First-principles data

Within r²SCAN+rVV10, a surface O atom (bonded to Ru, and to Si of the adsorbate; 0.9 Å above the adsorbate-free surface's top heavy atom) beside the adsorbed product of the step Si2Cl6 → SiCl3* + SiCl3* (SiCl3 = trichlorosilyl) on Ru(0001), with a quarter layer of O in hcp hollows (2×2) (coverage 0.99 per nm²) (remark: the product may have lower forms) is found to have an oxygen–ruthenium bond length of 2.06 Å and an O–Si bond length to the adsorbate of 1.56 Å.